DFT results

Formula & Space group & Method & Result \\
\hline
Li$_{2}$ScIn & Fm-3m & PBEsol & logarithmic average phonon frequency ω$_{log}$ 18.0 meV; λ × mean-squared phonon energy 79 meV² \\
RhPb2 & Fm-3m & PBEsol & logarithmic average phonon frequency ω$_{log}$ 9.2 meV; London magnetic penetration depth of the defect-free crystal 42 nm; clean-limit coherence length 1277 nm; λ × mean-squared phonon energy 56 meV² \\
LaNiHg$_{2}$ & Cmcm & PBEsol & logarithmic average phonon frequency ω$_{log}$ 9.7 meV; λ × mean-squared phonon energy 41 meV² \\
CaZrAl$_{4}$ & R-3m & PBEsol & logarithmic average phonon frequency ω$_{log}$ 22.6 meV; λ × mean-squared phonon energy 206 meV² \\
BaLa$_{3}$Bi$_{4}$ & Pm-3m & PBEsol & logarithmic average phonon frequency ω$_{log}$ 7.9 meV; λ × mean-squared phonon energy 28 meV² \\
SrRh2SbAs & I4mm & PBEsol & logarithmic average phonon frequency ω$_{log}$ 8.1 meV; London magnetic penetration depth of the defect-free crystal 64 nm; clean-limit coherence length 256 nm; superconducting gap variation over the Fermi surface 87 %; λ × mean-squared phonon energy 95 meV² \\
LiLa$_{2}$Pb & Fm-3m & PBEsol & logarithmic average phonon frequency ω$_{log}$ 6.3 meV; London magnetic penetration depth of the defect-free crystal 94 nm; clean-limit coherence length 1643 nm; λ × mean-squared phonon energy 57 meV²; B$_{c}$(0 K) 2 mT \\
Li2Mg3As3 & I-4m2 & PBEsol & logarithmic average phonon frequency ω$_{log}$ 6.7 meV; London magnetic penetration depth of the defect-free crystal 99 nm; clean-limit coherence length 434 nm; λ × mean-squared phonon energy 166 meV² \\
ThGe & Fm-3m & PBEsol & logarithmic average phonon frequency ω$_{log}$ 14.0 meV; λ × mean-squared phonon energy 24 meV² \\
HfTiTc & I4mm & PBEsol & logarithmic average phonon frequency ω$_{log}$ 15.4 meV; London magnetic penetration depth of the defect-free crystal 66 nm; clean-limit coherence length 21 nm; superconducting gap variation over the Fermi surface 69 %; λ × mean-squared phonon energy 321 meV²; defect-free depairing current density j$_{dp}$ 108 MA/cm² \\
Ac$_{2}$RhTl$_{4}$In$_{4}$ & P4/mmm & PBEsol & logarithmic average phonon frequency ω$_{log}$ 6.8 meV; London magnetic penetration depth of the defect-free crystal 55 nm; clean-limit coherence length 5008 nm; λ × mean-squared phonon energy 31 meV² \\
CaIrSi$_{3}$ & I4mm & PBEsol & logarithmic average phonon frequency ω$_{log}$ 19.6 meV; London magnetic penetration depth of the defect-free crystal 55 nm; clean-limit coherence length 241 nm; superconducting gap variation over the Fermi surface 39 %; λ × mean-squared phonon energy 370 meV² \\
TiNb3Hg & I4mm & PBEsol & logarithmic average phonon frequency ω$_{log}$ 10.4 meV; London magnetic penetration depth of the defect-free crystal 63 nm; clean-limit coherence length 33 nm; superconducting gap variation over the Fermi surface 45 %; λ × mean-squared phonon energy 235 meV²; defect-free depairing current density j$_{dp}$ 78 MA/cm² \\
AgCuPd$_{2}$H$_{2}$ & Cmmm & PBEsol & logarithmic average phonon frequency ω$_{log}$ 35.0 meV; London magnetic penetration depth of the defect-free crystal 39 nm; clean-limit coherence length 7459 nm; λ × mean-squared phonon energy 1149 meV² \\
SrPt$_{3}$Ga$_{2}$ & P6/mmm & PBEsol & logarithmic average phonon frequency ω$_{log}$ 10.8 meV; λ × mean-squared phonon energy 52 meV² \\
Ba4PtGa2 & P-3m1 & PBEsol & logarithmic average phonon frequency ω$_{log}$ 6.7 meV; λ × mean-squared phonon energy 14 meV² \\